A surface Zn atom (bonded to 4 O; 1.3 Å below the adsorbate-free surface's top heavy atom) beside intact adsorbed HCOOH on hydroxylated wurtzite ZnO(0001), with 5.6 bridging OH per nm² (coverage 0.92 per nm²) was studied in r2SCAN+rVV10 (remark: the slab has an unscreened polarization field; at best metastable, as a reacted form is lower; a bond of the surface opens), where its distance from Zn to its nearest bonded O neighbour equals 1.96 Å and its largest bonded Zn–O distance equals 2.10 Å.